| Crystal | Symmetry | System | Functional | Remark | Result |
|---|---|---|---|---|---|
| ordered GeS0.375Se0.375Te0.25 | Cm, no. 8 | substitutional gallium impurity at the germanium site (Ga_Ge) (site 2 of 6), 1-in-16 replacement | r²SCAN+rVV10 | - | lattice constant a 9.160 Å; lattice constant b 7.634 Å; lattice constant c 10.91 Å; mean distance from the doped site to its 3 nearest neighbours 2.679 Å; change in volume per atom -0.909 % |
| beryllium mercury telluride BeHg3Te4 | I-42m, no. 121 | - | r2SCAN | - | bulk modulus 44 GPa |
| Pd-Ag compound Pd3Ag4 | Immm, no. 71 | (1 0 0) face, film thickness 5.6 Å | PBEsol | doubtful | density of states within about 0.2 eV of the Fermi level 0.648 states/eV per atom |
| barium calcium silicide BaCaSi | Pnma, no. 62 | - | MACE-MPA-0+D3(BJ) (machine-learned potential) | - | volume 31.6 Å³ per atom |
| ordered Cs0.5Li0.5CuBr2 | I222, no. 23 | - | PBEsol | without LO-TO splitting | highest zone-center phonon frequency 312 cm⁻¹ |
| CoPSe(1 0 0) surface | Pca21, no. 29 | film thickness 11.0 Å | MACE-MPA-0 (machine-learned potential) | - | surface energy 0.97 J/m² |
| Ba8Sb5Te | I-4, no. 82 | neutral barium monovacancy (V_Ba) (site 2 of 2), relative to the pure elements, supercell of 28 atoms | HSE06 | doubtful: it includes the strain energy of another functional's geometry | formation energy 4.17 eV |
| orthorhombic Cu2CdGeS4 | - | substitutional gold impurity at the cadmium site (Au_Cd), 1-in-4 replacement | HSE06 | doubtful: it includes the strain energy of another functional's geometry | substitution energy 2.40 eV |
| MoIr5Al4 | P4/mmm | neutral Al-on-Mo antisite, 40-atom cell, from the pure elements | OFR2 | doubtful: it includes the strain energy of another functional's geometry | formation energy -0.11 eV |
| Rh-In compound RhIn2 | Fm-3m, no. 225 | (1 1 1) face, film thickness 3.6 Å | HSE06 | doubtful | density of states within about 0.2 eV of the Fermi level 0.518 states/eV per atom |
| CaLa2InO | P4/mmm | neutral O vacancy, 30-atom cell | r2SCAN | - | mean outward shift of the defect site's first shell of neighbours 0.013 Å; largest shift of a host atom 0.128 Å |
| ordered Sn0.8Ge0.2Te(11-20) surface | R-3m, no. 166 | film thickness 8.8 Å | HSE06 | - | electron affinity 3.85 eV |
| sodium indium bismuth iodide NaIn2BiI6 | R3, no. 146 | neutral indium monovacancy (V_In) (site 1 of 2), supercell of 30 atoms | PBEsol | doubtful: the moment doesn't fit the electron count, so bands are partly filled on this k-mesh | theoretical widest gap near the Fermi level 1.409 eV; theoretical gap between filled and empty levels 0.000 eV |
| Ta2BSe2 | R-3m, no. 166 | sheet, 1L | LDA | - | work function 5.40 eV |
| Pt-Zn-Ga compound Pt5Zn4Ga | P4/mmm, no. 123 | (1 0 1) face, film thickness 8.4 Å | rev-vdW-DF2 | doubtful: the cells may differ in a second way, such as a distortion that only some of them made, so their differences needn't come from the stated change | density of states within about 0.2 eV of the Fermi level 0.295 states/eV per atom |
| magnesium scandium iridium boride Mg2Sc2Ir4B | I4/mmm, no. 139 | - | LDA | - | density of states within about 0.4 eV of the Fermi level 0.283 states/eV per atom |